AlN(10-10) with 1 ML NH2 atop surface Al and 1 ML H atop surface N (one per site), band of the Al-N stretch of NH2 bonded to Al and Hf (one mode per cell) at the reacting site after the step N-H* + HfCl4 → N-HfCl3* + HCl, A_cell = 0.9 nm²
functional: HSE06-D3(BJ)
remark: not checked against measurements; the product may have lower forms; less sure, as it couples to atoms that were held
infrared intensity (per cell, field normal to the surface): 26 km/mol

gaseous LaBr⁻, doublet, anion of: lanthanum monobromide
functional: ωB97X-D3(BJ)
zero-point energy: 0.013 eV
harmonic wavenumber: 209 cm-1

interstitial H in amorphous In-Ga-Zn oxide (In:Ga:Zn = 2:3:1), 174-atom sample no. 4
functional: DD-PBE0 + transition-state theory with r²SCAN prefactors
remark: a learned potential made the glass; the activation energy is too high, to judge by measurements
log10 of the defect's diffusivity in cm²/s (charge +1, at 100 °C): -19.1
log10 of the defect's diffusivity in cm²/s (charge +1, at 200 °C): -15.5
log10 of the defect's diffusivity in cm²/s (charge +1, at 300 °C): -13.2
log10 of the defect's diffusivity in cm²/s (charge +1, at 400 °C): -11.6

hydroxylated α-Al2O3(1-102), with 4.1 terminal OH and 4.1 bridging OH per nm², Hf atom (in Cl3Hf; bonded to 3 Cl, and to 3 O of the surface) of the adsorbed product of the step O-H* + HfCl4 → O-HfCl3* + HCl, coverage 0.82 per nm²
functional: r²SCAN+rVV10
remark: the product may have lower forms
shortest bond length Hf-Cl: 2.36 Å
longest bond length Hf-Cl: 2.53 Å
shortest bond length Hf-O (to the surface): 2.06 Å
longest bond length Hf-O (to the surface): 2.16 Å
height above the adsorbate-free surface's top heavy atom: 0.6 Å

cobalt metal (P6_3/mmc), H_i migration, ferromagnetic, no tunneling, in the fastest direction, nearly isotropic, under 1 bar of H2, as if the solution stayed dilute and no compound formed
functional: PBEsol + harmonic transition-state theory on rescaled RPBE geometries and vibrations
remark: the same calculation in RPBE missed its lab check on activation energies
log10 of the permeability in atoms/(m s) (400 °C): 15.6
log10 of the permeability in atoms/(m s) (800 °C): 17.0

dissociative attachment process e + GaCl2I → I⁻ + GaCl2 in the gas phase
functional: ωB97M-V//ωB97X-D3(BJ)
remark: not checked against measurements
thermochemical threshold energy at 0 K: -0.11 eV

gas-phase ion-pair formation e⁻ + TaCl5(thf) → TaCl5⁻ + THF⁺ + e⁻, thf: tetrahydrofuran
functional: ωB97M-V//ωB97X-D3(BJ)
remark: not checked against measurements
thermochemical threshold energy at 0 K: 7.64 eV

gallium(III) antimonide, F interstitial (F_i)
functional: DD-RSH-CAM
remark: an unsure finite-size correction; a lower state may be missing; spin-orbit coupling matters here, and is left out; this method missed its lab check
transition level above valence band (+1/-1): 0.13 eV
transition level below conduction band (+1/-1): 0.89 eV

the aqueous cleavage of the Si-Br bond of SiH(SiH3)2-Br (a cluster model of silicon after a halogen's etch) by F⁻, 3 further explicit waters, etchant at 1 mol/L, associative path
functional: r²SCAN-D4/SMD//B3LYP-D4
remark: this method missed its lab check; no saddle was found, so a constrained structure stands in for it
Gibbs energy of the first transition state relative to the separated reactants (Si-F forms, 25 °C): 32.0 kJ/mol
Gibbs energy of the second transition state relative to the separated reactants (Si-Br breaks, 25 °C): -8.6 kJ/mol

amorphous InGaZnO4 generated with a cooling rate of 270 K/ps, O atom (neighbours Ga at 1.85 Å (which has 4 O), Ga at 1.95 Å (5 O), Zn at 2.10 Å (4 O), In at 2.24 Å (5 O); 2.92 Å from the defect) at an O vacancy (charge +2; the missing O was bonded to 2 In and 1 Ga; nearest metals In at 2.6 Å, In at 2.6 Å, Zn at 2.8 Å, In at 2.9 Å and Ga at 3.1 Å)
functional: r²SCAN ΔSCF
remark: not checked against measurements; a learned potential made the glass; without the cell's charged background, about 0.2 eV higher per unit of positive charge
core-level O 1s binding-energy shift (relative to its element's mean in the defect-free film): 1.40 eV

amorphous In-Zn oxide (In:Zn = 1:1), O atom (neighbours In at 2.09 Å (which has 6 O), In at 2.14 Å (6 O), In at 2.23 Å (5 O); 2.82 Å from the defect) at interstitial H (charge -1; as H on metal; nearest metals Zn at 1.7 Å, In at 1.9 Å, Zn at 2.5 Å, Zn at 3.2 Å and In at 3.3 Å)
functional: LAK ΔSCF on r²SCAN geometries
remark: not checked against measurements; a learned potential made the glass; usually not the lowest form at this charge; without the cell's charged background, about 0.2 eV higher per unit of positive charge
core-level O 1s binding-energy shift (relative to its element's mean in the defect-free film): -0.78 eV

free-standing Hf0.5Zr0.5O2 slab (parent phase: polar orthorhombic Pca21, orientation: (111), cation layers: 2), polar axis along c, alternating Hf and Zr planes, 1 OH⁻ adsorbed on the positive surface and 1 H⁺ on the negative surface per 45 Å² cell
functional: r²SCAN+rVV10
remark: not checked against measurements; sensitive to the arrangement of H
vacuum level at the polarization's positive face minus that at its negative face: 0.39 eV
change in ionisation energy from the bare film (from the bulk band edge, mean of both faces): -0.47 eV

gas-phase reaction SrCp2 + HF → SrCpF + CpH
functional: transition-state theory on PBE0-D3(BJ)
remark: not checked against measurements; the saddle lies below the separated products; the reactants first form a complex; the barrier from the reactants' complex may be much higher
log10 of the rate per molecule in s⁻¹ under 100 Pa of the co-reactant (400 °C): 6.4

scandium trialuminide (Pm-3m), Ta-for-Sc substitution (Ta_Sc)
functional: DFT-r2SCAN
Bader charge of Ta: -0.63 e
magnetic moment of Ta: 0.0 μB
relaxation volume: -7.6 Å³
shortest Ta-Al distance: 2.86 Å

cubic perovskite strontium titanium trioxide, Cr interstitial (Cr_i)
functional: DFT-r2SCAN
remark: a lower state may be missing
local moment on the Cr atom (charge +4, in its PAW sphere): 1.71 μB
local moment on the Cr atom (charge +3, in its PAW sphere): 2.48 μB
local moment on the Cr atom (charge +2, in its PAW sphere): 3.12 μB

V_O near the a-Al2O3/a-InGaZn4O7 interface, 0.4 Å into the amorphous Al2O3 from interface 2, total charge +1, reaction: H in the O vacancy → the vacancy + H on a nearby anion
functional: HSE06 + transition-state theory with a kT/h prefactor
remark: one path at one site in one model; not checked against measurements
log10 of the zero-point-corrected forward rate per second (at 125 °C): -2.5
log10 of the zero-point-corrected forward rate per second (at 400 °C): 4.0
log10 of the zero-point-corrected reverse rate per second (at 125 °C): 5.5
log10 of the zero-point-corrected reverse rate per second (at 400 °C): 8.8

hexagonal lanthanum sesquioxide (P-3m1), N-for-O substitution next to a N-for-O substitution (N_O–N_O), charge-state-specific ground-state geometry
functional: DFT-r2SCAN
remark: not checked against measurements
relaxation volume (charge +2, Fermi level at the valence band top): 16.8 Å³
relaxation volume (charge +2, Fermi level at the conduction band bottom): 17.4 Å³

w-Ga0.75Sc0.25N:Al with Al at 25% of cation sites, cell and ions relaxed to zero stress, one Ga24Sc12Al12N48 SQS cell, single ferroelectric domain
functional: r²SCAN+rVV10
remark: this method missed its lab check
piezoelectric constant d33: 10.5 pm/V
piezoelectric constant d31: -4.1 pm/V
piezoelectric constant d15: -3.1 pm/V
piezoelectric constant d33,f of a clamped film (along c): 6.66 pm/V

isolated slab with 8 metal-atom layers built from bulk P21/c ZrO2 in the (011) orientation, 2 O replaced by 2 F apiece on each surface per 38 Å² cell
functional: r²SCAN on r²SCAN+rVV10 geometries
remark: not checked against measurements
surface energy (mean of both faces, relative to the crystal and free HF and H2O at 0 K): -0.56 J/m²
energy relative to the bulk monoclinic (P21/c) phase and free HF and H2O at 0 K: -164.9 meV per cation
energy change from the bare film (per O replaced by 2 F, taking up HF and giving off H2O, negative if favorable): -2.541 eV
magnitude of the difference between its faces' vacuum levels: 0.01 eV

fluorite CoSi2(110) roughened by a half-monolayer strip of its own atoms between two straight steps, step-to-step spacing L ≈ 15.9 Å, 120 Å² periodic surface cell
functional: PBEsol + Boltzmann transport
remark: the same calculation in r2SCAN missed its lab check on pure metals; the bare face reconstructs in this cell
diffuseness 1 - p of electron scattering (share of drift momentum lost, 0 if specular): 0.453
added resistivity times thickness per surface of a thick film (averaged over current directions): 7.69 μΩ cm nm
added resistivity times thickness per surface of a thick film (current along [1-10], parallel to the steps): 3.11 μΩ cm nm
added resistivity times thickness per surface of a thick film (current along [001], across the steps): 12.42 μΩ cm nm

gas-phase dissociative ionization e⁻ + Ge(OH)(hfac) → Ge(OH)⁺ + hfac + 2 e⁻, hfac: hexafluoroacetylacetonato
functional: B2GP-PLYP-D3(BJ)//ωB97X-D3(BJ)
remark: not checked against measurements
thermochemical threshold energy at 0 K: 11.24 eV

the aqueous cleavage of the Si-N bond of Si(NH2)2F-NHSiH3 (a cluster model of silicon nitride) by water (helped by HF), 3 further explicit waters, etchant at 1 mol/L, associative path
functional: ωB97M-V/C-PCM//B3LYP-D4
remark: this method missed its lab check
Gibbs energy of the sixth intermediate relative to the separated reactants (adduct, 25 °C): -46.2 kJ/mol
Gibbs energy of the seventh transition state relative to the separated reactants (Si-N breaks, 25 °C): -33.5 kJ/mol
Gibbs energy of the product complex relative to the separated reactants (25 °C): -69.2 kJ/mol

Σ37 (43-70) twin boundary in WC-type TaN
functional: DFT-r2SCAN
remark: not checked against measurements
work of separation: 4.49 J/m²

clean (0001) surface of ruthenium, reaction Si(OH)(OtBu)3 → Si(OH)(OtBu)2* + OtBu* (Si(OH)(OtBu)3 = tris(tert-butoxy)(hydroxy)silane), slab cell with a surface area of 1.01 nm²
functional: RPBE//r²SCAN+rVV10
remark: r2SCAN+rVV10 missed its lab check on barriers; crowded by its periodic images
activation barrier (from the adsorbed state): 1.91 eV
transition-state energy (relative to the separated reactants): 2.56 eV